Simulation summary

Sb on Si's site next to a vacancy of Si in diamond cubic Si (Fd-3m) (charge 0, spin 1/2, about Cs symmetry, nucleus: Sb with 3 Si at 2.57 to 2.59 Å, part of the defect, 3.58 Å from the atom with the most spin) was studied in hybrid DFT (HSE06) (remark: the ground state is unsure; the isotropic part lacks core polarization), where its principal ¹²¹Sb hyperfine value (smallest in size) equals 373 MHz, its principal ¹²¹Sb hyperfine value (middle in size) equals 396 MHz and its principal ¹²¹Sb hyperfine value (largest in size) equals 418 MHz.
Within hybrid DFT (HSE06), N-site Sb (SbN) in GaN (charge +2, spin 1, about C1 symmetry, nucleus: Sb with 4 Ga at 2.44 to 2.55 Å, part of the defect and with the most spin) (remark: the ground state is unsure; the isotropic part lacks core polarization) is found to have a principal ¹²¹Sb hyperfine value (smallest in size) of 107 MHz, a principal ¹²¹Sb hyperfine value (middle in size) of 129 MHz and a principal ¹²¹Sb hyperfine value (largest in size) of -519 MHz.